We ran Eliashberg theory (on r²SCAN's linear response, with PBEsol's spin-orbit correction) on tetragonal BeIrSr [No. 129] and found that its electronic heat capacity coefficient calculated with r2SCAN, after any correction for spin-orbit interaction is 3.84 mJ/(mol K²), its anisotropic Migdal–Eliashberg critical temperature Tc (r²SCAN, SOC-corrected where applicable) is 0.0 K, its electron-phonon coupling constant is 0.21, its Tc (isotropic Migdal–Eliashberg) is 0.0 K, its λep⟨(ħω)²⟩ in r²SCAN, including any correction for spin–orbit coupling is 153 meV² and its α²F-weighted log-average phonon energy from r2SCAN, including any correction for SOC is 14.2 meV. We ran HSE06 on tetragonal Ga2GeSe [No. 122] and found that its calculated min. direct gap is 1.28 eV and its calculated band gap with SOC is 1.18 eV. We ran an independent-particle absorption spectrum (r²SCAN+rVV10, shifted to HSE06's gap) on orthorhombic N2O3Zr3 [No. 63] and found that its calculated optical absorption edge minus bandgap is 0.04 eV, its refractive-index anisotropy at 589 nm is 0.341 and its refractive index n (λ = 589 nm) is 2.30. We ran r²SCAN, from the optical spectrum on orthorhombic Ca5Si7 [No. 63] and found that its ħω_p (Drude) is 3.23 eV.